Calculated properties

NiScBC in P4/nmm (wavelength: 633, thickness: 10) was studied in DFT (PBEsol), where its ⟨σ_abs⟩/V over the 400–700 nm band for a small sphere in H₂O equals 14.8 μm² per μm³, its ⟨σ_abs⟩/V over the 700–1350 nm band for a small sphere in H₂O equals 5.5 μm² per μm³ and its ⟨ε2^inter⟩ (λ = 800–2500 nm) equals 31.2.